Q: What does PBEsol on HSE06 geometries give for Ti on the Hf site in o-hafnium(IV) oxide (Pca2_1) (charge +1, spin 1/2, about C1 symmetry, nucleus: Hf with 7 O at 2.02 to 2.22 Å, 3.16 Å from the atom with the most spin) (remark: hardly checked against measurements for such a metal; a lower, rearranged state exists; the electron may be partly the host's own; the isotropic part lacks core polarization)?
A: The ¹⁷⁷Hf isotropic hyperfine parameter a_iso is -4.51 MHz and the dipolar ¹⁷⁷Hf hyperfine coupling constant T (A∥ = a_iso + 2T) is 0.27 MHz.